First-principles data

When 4-hydroxypent-3-en-2-one adsorbed on the bare Cu(110) surface (coverage 0.93 per nm², intact) is calculated with rev-vdW-DF2, the min. d(C–Cu), adsorbate C to surface Cu is 2.25 angstrom. When an extra Ag atom in amorphous SiBCN with 8% H (Fermi level at mid-gap) is calculated with DD-PBE0 on r2SCAN geometries (remark: not checked against measurements; the glass is a bond-switching model; no lower charge was tried; the guest binds to a flaw of the glass in some cells), the ground-state charge state is 1 e. We ran optB88-vdW//rev-vdW-DF2 on WO2Cl2* → WOCl2* + O* on the Si-terminated tetragonal WSi2(112) surface with 4.0 N(CH3)2/nm² preadsorbed (1.24 nm² cell) (remark: the same calculation in rev-vdW-DF2 missed its lab check on clean surfaces' barriers; the surface itself rearranges; the layer rearranges into a higher form than its reference, and a lower one may exist; any barrier to entering the layer is left out) and found that its E_a,app (from the gas-phase reactant) is -0.75 eV. We ran r2SCAN+rVV10 on one N2 molecule in amorphous CaMgSi2O6 (at one cell's lowest site, centred 2.26 Å from the nearest atom of the undisturbed glass, closest contact N to O 2.43 Å, at rest) (remark: a learned potential made the glass) and found that its QTAIM charge of the molecule is -0.07 e, its length of the intramolecular bond (r_intra) is 1.110 angstrom, its displacement of the most displaced atom of the amorphous host is 0.34 angstrom and its distortion energy of the glass matrix is 0.30 eV. When an In atom (bonded to 4 O; to 5 O without the defect; 3.68 Å from the defect) at an O vacancy (charge +2; the missing O was bonded to 1 In and 2 Ga; nearest metals In at 2.4 Å, Ga at 2.9 Å, In at 3.3 Å, Ga at 3.4 Å and Ga at 3.5 Å) in amorphous indium gallium oxide with an atomic In:Ga ratio of 1:1 is calculated with r²SCAN (remark: not checked against measurements; a learned potential made the glass; includes a lasting rearrangement of the glass; without the cell's charged background, about 0.2 eV higher per unit of positive charge; with the core hole its sign may differ), the initial-state In 1s core-level shift (CLS) from the mean In binding energy in the defect-free film is 0.55 eV and the In 1s binding energy shift without final-state effects, relative to the same atom in the absence of the defect is 0.03 eV. When an O atom (bonded to 3 In and 1 Zn at 2.02 to 2.37 Å) in amorphous indium zinc oxide with an atomic In:Zn ratio of 1:1 (defect-free, quenched sample 6) is calculated with r²SCAN (remark: such values missed their lab check; a learned potential made the glass), the ¹⁷O quadrupolar coupling constant C_Q is 3.20 MHz and the quadrupole asymmetry parameter η is 0.45. We ran BEEF-vdW on rev-vdW-DF2 geometries on an ordered monolayer of the phosphonic acid C8H19O3P (R-PO(OH)2 → RPO3H* + H*, R = octyl, H* on a surface anion) on bare tetragonal SrTiO3(001), SrO-ended (2.2 molecules per nm², 2 per cell) (remark: not checked against measurements; protons moved, so the layer isn't quite the equation's product; includes a rearrangement of the surface) and found that its energy of reaction per attached molecule starting from the unfunctionalised substrate and the gas (negative if downhill) is -3.58 eV. We ran HSE06 on Ga on Si's site near the interface of amorphous SiO2 on amorphous InGaZnO4 (1.3 Å into the amorphous SiO2 from interface 1, at a site bonded to 4 O) (remark: one site in one model; shallow levels aren't counted) and found that its equilibrium charge state for E_F = E_VBM of a-InGaZnO4 is 1 e and its q at E_F = E_CBM of amorphous InGaZnO4 is -1 e. When GaN (wurtzite), Zn content 16.7% and Ti content 16.7% of cation sites ((0001) film at +2% biaxial strain, one quasi-random Ga32Zn8Ti8N48 cell, lowest unconstrained path found for polarization reversal in 48 formula units) is calculated with r²SCAN (remark: not checked against measurements), the activation barrier for ferroelectric switching is 84.5 meV per formula unit. When one adsorbed Ti atom on an Rh(110) substrate is calculated with PBEsol (remark: the adatom is metastable, as it's lower once it enters or rearranges the surface), the nearest-neighbor Rh distance at the lowest-energy site is 2.38 angstrom, the height above the topmost atom of the clean surface at the most stable adsorption site is 1.13 angstrom, the Bader charge in the ground-state adsorption site is 1.20 e and the absolute value of the Hirshfeld-projected spin moment on the adatom, most stable site is 0.00 μB. When the reaction O-Fe(iPr-amd)* + H2 → O-FeH* + HiPr-amd (co-reactant's ligand exchange; following O-H* + Fe(iPr-amd)2 → O-Fe(iPr-amd)* + HiPr-amd; the grafted Fe is bonded to one O and one OH of the surface; iPr-amd = N,N'-diisopropylacetamidinato) on silanol-terminated SiO2(101) in the α-cristobalite structure, α_OH = 4.9 OH/nm² (single silanols only) (1.63 nm² cell) is calculated with transition-state theory on rev-vdW-DF2//r2SCAN+rVV10 (remark: r2SCAN+rVV10 missed its lab check on barriers; a lower path may exist; the products lie above the transition state), the log10 of the reaction rate per free site in s⁻¹ from the gas at 1 Torr and 100 °C is -4.5, the log10 of the reaction rate per free site in s⁻¹ from the gas at 1 Torr and 200 °C is -2.7, the log10 of the reaction rate per free site in s⁻¹ from the gas at 1 Torr and 300 °C is -1.6 and the log10 of the reaction rate per free site in s⁻¹ from the gas at 1 Torr and 400 °C is -0.8. We ran DD-r2SCAN on Fe on Y's site in cubic Y2O3 (Ia-3) (on the Y site with 6 O neighbours at a mean 2.28 Å, net spin 4 μB at charge +1 and 5 μB at charge 0) and found that its mass-weighted lattice relaxation ΔQ between the +1 and 0 charge states is 2.26 amu^½ Å and its maximum atomic displacement between charge states +1 and 0 is 0.19 angstrom. We ran r2SCAN+rVV10 on a free-standing (101) film of 6 cation layers cut from tetragonal (P42/nmc) ZrO2 (indexed on a 3.6 × 3.6 × 5.2 Å cell, 1×2 cell, bare, doped with 2 Al for Zr and 1 O vacancy per 91 Å² cell, dopants in the outermost cation layer) (remark: not checked against measurements; the k-mesh can miss a band edge) and found that its ionization energy (IE) on the side nearer the dopant atoms is 7.27 eV, its ionization energy I of the face farther from the dopants is 7.20 eV, its depth of the conduction band minimum below the vacuum level of the face near the dopants is 2.92 eV, its electron affinity of the far surface is 2.84 eV and its computed bandgap (counting any surface states) is 4.35 eV. We ran transition-state theory on RPBE with r2SCAN+rVV10's prefactor on a single Al adatom at a B step (with a triangular microfacet) of Re(0001) (remark: the same calculation in r2SCAN+rVV10 missed its lab check on barriers) and found that its jump rate per path over the step edge to the lower terrace at 25 °C is 410000 s⁻¹, its jump rate per path over the step edge to the lower terrace at 100 °C is 1.1e+07 s⁻¹, its jump rate per path over the step edge to the lower terrace at 250 °C is 4.3e+08 s⁻¹ and its jump rate per path over the step edge to the lower terrace at 400 °C is 3.3e+09 s⁻¹. We ran DD-PBE0 on HSE06 geometries on the complex formed by N on the O site and Al on the La site in A-La2O3 (charge +2, spin 1/2, on the O site with 4 La at a mean 2.39 Å, about C1 symmetry, nucleus: La with 7 O at 2.33 to 2.82 Å and 1 N at 2.88 Å, 2.88 Å from the atom with the most spin) and found that its Voronoi atomic spin population ρ is 0.007 electrons. When (0001)-oriented wurtzite-type AlN between Ru(0001) electrodes at zero bias (8 cation planes thick, hcp Ru strained to fit the film, abrupt single-domain model, with 1 N added for each outermost cation at its top interface) is calculated with r2SCAN+rVV10 (remark: not checked against measurements), the average electron barrier of the two contacts, poled up minus poled down is -0.09 eV, the net energy change on reversing the polarization from down to up is -3.39 J m⁻² and the first-order estimate of the voltage applied to the top electrode for equal stability of both polarities is 1.26 V.